DFT results

## substitutional Zr on the W site in freestanding 2H-WTe2 monolayer
DFT-HSE06 results
remark: such sites, shapes and spins missed their lab check
distance from the Zr atom to its nearest neighbour, Te (charge +1): 2.84 Å
Bader charge of the Zr atom (charge +1): 1.62 e
distance from the Zr atom to its nearest neighbour, Te (charge 0): 2.82 Å
Bader charge of the Zr atom (charge 0): 1.61 e
net spin moment (charge -1): 1 μB
distance from the Zr atom to its nearest neighbour, Te (charge -1): 2.80 Å